Simulation summary

HSE06+D3 predicts that Se10 Ta3 V1 (space group Pm, #6) has a mixing energy relative to V₂Se₅ and Ta₂Se₅ in the Pmmn structure of 3.742 meV atom⁻¹. vdW-DF3-opt2 predicts that Se5 Ta1 V1 (space group Pmn2₁, #31) (remark: doubtful: it includes the strain energy of another functional's geometry) has a mixing energy relative to V₂Se₅ and Ta₂Se₅ in the Pmmn structure of 5.311 meV atom⁻¹.